Simulation summary

* SmOF (Pnma, #62), (0 0 1)-oriented surface, t_film = 3.4 Å: r2SCAN meta-GGA largest atomic spin magnetic moment 4.897 μ_B
* TiZr2Se3Te3 (Cm, #8): DFT-LDA (remark: doubtful: it includes the strain energy of another functional's geometry) formation energy from the elements -1.03 eV/atom
* In2CdCu2Se5 (Cm, #8), (0 1 0)-oriented surface, t_film = 8.3 Å: HSE06 hybrid DFT E_vac − E_CBM 4.16 eV
* NiHfGe (Pnma, #62), (1 0 0)-oriented surface, t_film = 9.7 Å: r2SCAN+rVV10 DOS within ~0.2 eV of EF 0.506 states/eV per atom
* Hf2N (Pnnm, #58), (0 1 0)-oriented surface, t_film = 5.4 Å: r2SCAN meta-GGA calculated E_gap 0.00 eV
* Sc4RuCu2Ga (R-3m), (10-10) surface, 6.6 Å film: HSE06 hybrid DFT DOS within ~0.2 eV of EF 0.521 states/eV per atom
* CuTaTi (P4/nmm, #129): optB88-vdW DOS within ~0.2 eV of EF 0.950 states/eV per atom
* WTiZrSi2 (Cmmm, #65): r2SCAN meta-GGA B0 184 GPa
* Ni9TiSi2 (P4/mmm, #123), point defect V_Ti[0], 48-atom simulation cell, with respect to the elemental phases: MACE-MPA-0 (machine-learned potential) formation energy 3.53 eV
* Rh2IrTi3 (P4/mmm, #123), vanadium substitutional on Ti (next to 8 Rh and 4 Ti), 1 out of 12: v2-sregTM DOS within ~0.4 eV of EF 0.993 states/eV per atom, spin polarisation in the vicinity of the Fermi level 2.34 %, largest atomic spin magnetic moment 1.433 μ_B
* Zn2Cd2KAs3 (R-3m, #166), point defect P_As (4-fold site), 1 out of 12: MS-B86bl (remark: doubtful: it includes the strain energy of another functional's geometry) energy of substitution 0.06 eV
* Ta2SrBa3O9 (P-3m1, #164), point defect Y_Ta, 1 out of 4: HSE06 hybrid DFT calculated largest eigenvalue gap in the neighborhood of the Fermi level 2.486 eV, calculated HOMO-LUMO gap 1.742 eV, net spin magnetization integrated over the cell 2 μ_B, largest atomic spin magnetic moment 0.657 μ_B